Computed values

LDA (VWN) predicts that a (1 0 0)-oriented tetragonal RuNiCuAl2 surface (space group I4mm) (7.4 Å thick film) (remark: doubtful: it includes the strain energy of another functional's geometry) has a surface energy of 2.7 J/m².

r2SCAN gives the neutral hydrogen interstitial (H_i) in tetragonal LaIr4B4 (space group P42/n) (36-atom host supercell) a density of states within about 0.4 eV of the Fermi level of 0.291 states/eV per atom.

HSE06 predicts that a (11-20)-oriented trigonal Cs3Cl2Br surface (space group P-3m1) (12.4 Å thick film) has a mean distance to the nearest neighbour of 3.455 Å, a distance between the film's outermost nuclei of 10.20 Å and a shortest distance between two atoms of 3.398 Å.

rVV10 gives a 2D slab of monoclinic NbS2Br2 (space group C2/m) (2 layers thick) an electron affinity of 4.3 eV.

PET-OMAD-S (machine-learned potential) gives tetragonal Ag2Cu3 (space group I4/mmm) an elastic constant C44 of 71.74 GPa, a Poisson's ratio (Hill average) of 0.385, a longitudinal speed of sound in a polycrystal of 4.219 km/s, a transverse speed of sound in a polycrystal of 1.827 km/s and an elastic Debye temperature of 258.2 K.

SG4 gives orthorhombic Sr2Au3 (space group Cmcm) a density of states within about 0.4 eV of the Fermi level of 0.417 states/eV per atom.

WC predicts that a (1 0 0)-oriented tetragonal BaGa2Ge2 surface (space group I4/mmm) (4.5 Å thick film) (remark: doubtful: it includes the strain energy of another functional's geometry) has a surface energy of 0.7 J/m².

r2SCAN gives an antimony-for-zinc substitution (Sb_Zn) (site 2 of 2) in tetragonal Cd2Hg3Zn3Te8 (space group P-4) (1 out of 6) (remark: doubtful) a substitution energy of 2.4 eV.

PET-OMat-S (machine-learned potential) gives Ag2SnTiS4 (space group Pmn21) a formation energy of -0.6 eV per atom.

r²SCAN+SOC predicts that rhombohedral Pd3Se2 (space group R3) has a density of states within about 0.4 eV of the Fermi level of 0.381 states/eV per atom.

HSE06 predicts that a (1 1 0)-oriented cubic MnRu2As surface (space group Fm-3m) (8.4 Å thick film) has a computed band gap of 0.0 eV.

LDA gives LiBa2Sr2B3N6 (space group Fmmm) (remark: doubtful: it includes the strain energy of another functional's geometry) an energy of mixing from LiSr4B3N6 and LiBa4B3N6 in the Im-3m structure of -3.364 meV/atom.